DFT results

* orthorhombic SrCuScSe2S (space group Cmcm, orthorhombic), N-on-Se substitution (N_Se): r2SCAN with HSE06 band edges (remark: further charges may be stable) acceptor ionization energy (0/-1) 0.13 eV, (0/-1) CTL below the CBM 1.48 eV
* orthorhombic dipotassium monofluorophosphate (K2PO3F) (space group Pnma, orthorhombic), (001)-oriented surface, terminated by K over 2 O, from the bulk band edges: HSE06 ionization potential (IP) 6.1 eV